| Crystal | Case | Method | Shortest distance from the molecule's H to an inhibitor's C [Å] | z-position of the precursor Ru relative to the top heavy atom of the undisturbed layer [Å] | net Bader charge of the adsorbed molecule [e] |
|---|---|---|---|---|---|
| Cu(111) (clean surface) | (1-ethyl-1,4-cyclohexadiene)(ethylbenzene)ruthenium adsorbed on a full inhibitor layer of acetic acid (bound by AcOH → C2H3O2* + ½ H2; 6.7 per nm²), less one molecule per cell,, 1.48 nm² supercell | r2SCAN+rVV10 | 2.58 | 2.8 | 0.02 |